SrCu5 (#191), +3% biaxial strain in the (0001) plane by revPBE+D3(BJ) -> D(E) averaged from about 0.4 eV below to about 0.4 eV above E_F 0.406 states/eV per atom
Si5C3Ge2 (Cm) by SCAN -> D(E) averaged from about 0.4 eV below to about 0.4 eV above E_F 0.104 states/eV per atom
Pt2Si (#139), germanium substituting for silicon, on 1 of 8 sublattice sites by PBEsol -> D(E) averaged from about 0.4 eV below to about 0.4 eV above E_F 0.266 states/eV per atom
ordered Zr0.5Ti0.5N (#123), neutral zirconium vacancy, 32-atom host supercell by PBE -> D(E) averaged from about 0.4 eV below to about 0.4 eV above E_F 0.393 states/eV per atom
L10 PtPd, neutral platinum vacancy, biaxially strained by -0.75% in the (001) plane, cell of 32 atoms by PBE (remark: doubtful) -> D(E) averaged from about 0.4 eV below to about 0.4 eV above E_F 1.566 states/eV per atom
ordered HfTa0.5Nb0.5C2 (#10), boron substituting for carbon (next to 3 Hf, 1 Nb and 2 Ta), 25% B doping by rev-vdW-DF2 -> D(E) averaged from about 0.4 eV below to about 0.4 eV above E_F 0.260 states/eV per atom
MoSeTe (#31), arsenic substituting for tellurium (site 1 of 2), 12.5% As doping by LDA -> D(E) averaged from about 0.4 eV below to about 0.4 eV above E_F 0.328 states/eV per atom
Na2BaNBr (#123), cadmium substituting for sodium, 25% Cd doping by RPBE -> D(E) averaged from about 0.4 eV below to about 0.4 eV above E_F 0.193 states/eV per atom
ZrHfCN (#160), neutral carbon vacancy, 28-atom host supercell by PBE -> D(E) averaged from about 0.4 eV below to about 0.4 eV above E_F 0.266 states/eV per atom
TiMoN2 (P-6m2), Nb substituting for Ti, 11.1% Nb by PBEsol -> D(E) averaged from about 0.4 eV below to about 0.4 eV above E_F 0.307 states/eV per atom
NbMnC (Pnc2), B substituting for C (next to 2 Mn and 4 Nb), 1 in 8 by PBEsol -> D(E) averaged from about 0.4 eV below to about 0.4 eV above E_F 0.719 states/eV per atom, spin polarization near the Fermi level 15.26 %, total magnetization of the cell 9.89 μ_B, maximum local spin moment 1.543 μ_B
TaSiC2 (#156), neutral carbon self-interstitial, 36-atom host supercell by PBE -> D(E) averaged from about 0.4 eV below to about 0.4 eV above E_F 0.307 states/eV per atom
La3GaBr3 (#221), chlorine substituting for bromine, on 1 of 12 sublattice sites by LDA -> D(E) averaged from about 0.4 eV below to about 0.4 eV above E_F 0.304 states/eV per atom
WVS2Se2 (P3m1) by PBE+D3(BJ) -> D(E) averaged from about 0.4 eV below to about 0.4 eV above E_F 0.300 states/eV per atom, spin polarization near the Fermi level -19.82 %, maximum local spin moment 0.653 μ_B
NbWS2Se2 (#187), chlorine substituting for selenium, 12.5% Cl doping by GFN1-xTB (tight binding) -> D(E) averaged from about 0.4 eV below to about 0.4 eV above E_F 0.421 states/eV per atom
Ti3VSi8 (#21), hafnium substituting for titanium (site 2 of 2), on 1 of 6 sublattice sites by r2SCAN -> D(E) averaged from about 0.4 eV below to about 0.4 eV above E_F 0.280 states/eV per atom
ThNi2 (#227), neutral thorium vacancy, 24-atom host supercell by PBEsol -> D(E) averaged from about 0.4 eV below to about 0.4 eV above E_F 0.739 states/eV per atom
IrCuAl4 (I422), neutral Ir vacancy, 24-atom cell by PBE -> D(E) averaged from about 0.4 eV below to about 0.4 eV above E_F 0.384 states/eV per atom
rutile RuO2, nitrogen substituting for oxygen, on 1 of 16 sublattice sites by PBEsol -> D(E) averaged from about 0.4 eV below to about 0.4 eV above E_F 0.642 states/eV per atom
Sr2TiRuO6 (#123), hydrogen substituting for oxygen (next to 2 Ru), on 1 of 24 sublattice sites by r2SCAN (remark: doubtful: the average over energy may be far from the value at the Fermi level itself, and can even change the other way) -> D(E) averaged from about 0.4 eV below to about 0.4 eV above E_F 0.398 states/eV per atom
SnPt2Se6 (#164), antimony substituting for selenium (site 2 of 3), 16.7% Sb doping by rev-vdW-DF2 -> D(E) averaged from about 0.4 eV below to about 0.4 eV above E_F 0.372 states/eV per atom
Ba2Pd7Hg3O14 (C2/m) by r2SCAN -> D(E) averaged from about 0.4 eV below to about 0.4 eV above E_F 0.146 states/eV per atom
ordered SrPd2AsSb0.5P0.5 (#99) by PBE -> D(E) averaged from about 0.4 eV below to about 0.4 eV above E_F 0.451 states/eV per atom
ThCu2Si2 (#139) by PBEsol -> D(E) averaged from about 0.4 eV below to about 0.4 eV above E_F 0.309 states/eV per atom